LaYAgCu (P4mm) by SCAN+rVV10 → DOS within ~0.2 eV of EF 0.714 states/eV per atom, mean Fermi speed 4.530 10⁵ m/s
ZrCdNAs (R-3m) by hybrid DFT (HSE06) → DOS within ~0.2 eV of EF 0.080 states/eV per atom
LaYOs4 (F-43m) by vdW-DF-cx → DOS within ~0.2 eV of EF 1.139 states/eV per atom
CuNi2Co3 intermetallic (P4/mmm) by vdW-DF-cx → DOS within ~0.2 eV of EF 1.123 states/eV per atom, spin polarisation in the vicinity of the Fermi level -72.63 %, largest local spin magnetic moment μ_spin 1.651 Bohr magnetons
NbWAu8 intermetallic (Cmmm) by DFT (r2SCAN) → DOS within ~0.2 eV of EF 0.421 states/eV per atom
TaNbCu3Al3 intermetallic (P4mm), ε_biax = -1.5% in the (001) plane by hybrid DFT (HSE06) → DOS within ~0.2 eV of EF 0.333 states/eV per atom, strain energy 5.011 meV per atom, average in-plane stress (tensile positive) -3.700 GPa
CoRh intermetallic (Amm2), constrained to the FeCo lattice by HSE12 (remark: doubtful: it relaxed to a cell whose proportions differ from the given one's by over 8%) → DOS within ~0.2 eV of EF 0.237 states/eV per atom, spin polarisation in the vicinity of the Fermi level -31.07 %, largest local spin magnetic moment μ_spin 2.439 Bohr magnetons
L1₂-ordered Pd3Ag, ε_biax = -2.25% in the (001) plane by MN12-SX → DOS within ~0.2 eV of EF 0.590 states/eV per atom
TiSnS3Se (Pm) by HSEsol → DOS within ~0.2 eV of EF 0.126 states/eV per atom
Mo3RuN4 (molybdenum ruthenium nitride) (P-3m1) by optB88-vdW → DOS within ~0.2 eV of EF 0.665 states/eV per atom
ZrAuGe2 (zirconium gold germanide) (P4/nmm), constrained to the ZrCuGe2 lattice by DFT (PBEsol) → DOS within ~0.2 eV of EF 0.388 states/eV per atom
MoPtSe4 (molybdenum platinum selenide) (P-6m2) by rVV10 → DOS within ~0.2 eV of EF 0.580 states/eV per atom, GH 17.35 GPa, E_VRH 45.22 GPa, stiffness matrix element C11 89.22 GPa, stiffness matrix element C12 32.48 GPa, stiffness matrix element C13 19.98 GPa
La3Te2S (P-3m1), external pressure of 4 GPa by DFT (PBEsol) → DOS within ~0.2 eV of EF 0.631 states/eV per atom, unscreened plasma energy in the basal plane 3.893 eV, direction-averaged resistivity scaling figure of merit (ρ0λ) 16.63 10⁻¹⁶ Ω m², basal-plane resistivity scaling figure of merit (ρ0λ) 17.59 10⁻¹⁶ Ω m², ρ × λ parallel to the c axis 14.98 10⁻¹⁶ Ω m²
SrRuGa3 intermetallic (I4mm) by LAK → DOS within ~0.2 eV of EF 0.504 states/eV per atom
MoP2 (molybdenum phosphide) (C2/m) by SCAN+rVV10 → DOS within ~0.2 eV of EF 0.205 states/eV per atom
Nb3TiC2N2 (Pmm2), on the lattice of Nb3VC2N2 by mBEEF → DOS within ~0.2 eV of EF 0.347 states/eV per atom
GaSi2Ge (R3m) by rev-vdW-DF2 → DOS within ~0.2 eV of EF 0.395 states/eV per atom, mean Fermi speed 9.935 10⁵ m/s
Pt2CuAu intermetallic (I4/mmm) by DFT (LDA) → DOS within ~0.2 eV of EF 0.887 states/eV per atom, mean Fermi speed 3.746 10⁵ m/s
Ba2N2Br (C2/c), -2.4% [100] uniaxial strain, lateral dimensions fixed by N12 → DOS within ~0.2 eV of EF 0.473 states/eV per atom
ScTaB4 (scandium tantalum boride) (P6/mmm) by OFR2 → DOS within ~0.2 eV of EF 0.150 states/eV per atom
K6Hg3O (C2/m) by optPBE-vdW → DOS within ~0.2 eV of EF 0.575 states/eV per atom
Nb4PdAg intermetallic (Cmmm), constrained to the Zr4PdAg lattice by HISS+SOC → DOS within ~0.2 eV of EF 1.071 states/eV per atom
ZnGePAs (R3m) by OFR2 → DOS within ~0.2 eV of EF 0.063 states/eV per atom
Ti2HfMo2 intermetallic (R-3m), constrained to the Ti2TaMo2 lattice by DFT (r2SCAN) → DOS within ~0.2 eV of EF 1.101 states/eV per atom, intraband plasma frequency ωp (isotropic average) 4.111 eV, unscreened plasma energy in the basal plane 3.571 eV, Drude plasma frequency for light polarized along c 5.020 eV, direction-averaged resistivity scaling figure of merit (ρ0λ) 9.622 10⁻¹⁶ Ω m², basal-plane resistivity scaling figure of merit (ρ0λ) 11.39 10⁻¹⁶ Ω m²